Q: What does r2SCAN give for Ce on Hf's site in HfO2 (space group Pca21)?
A: The Bader charge of the Ce atom (defect charge 0) is 2.41 e, the Bader charge of the Ce atom (defect charge -1) is 2.13 e and the Bader charge of the Ce atom (defect charge -2) is 2.03 e.

Q: What does r2SCAN give for Ce replacing Ga in wurtzite GaN?
A: The Bader charge of the Ce atom (defect charge +1) is 2.05 e and the Bader charge of the Ce atom (defect charge 0) is 1.84 e.

Q: What does r2SCAN give for Ce replacing Si in α-Si3N4 (space group P31c, No. 159) (Wyckoff position 6c, coordinated by 4 N at an average distance of 1.74 Å)?
A: The Bader charge of the Ce atom (defect charge +1) is 2.15 e, the Bader charge of the Ce atom (defect charge 0) is 2.13 e, the Bader charge of the Ce atom (defect charge -1) is 1.93 e and the Bader charge of the Ce atom (defect charge -2) is 1.56 e.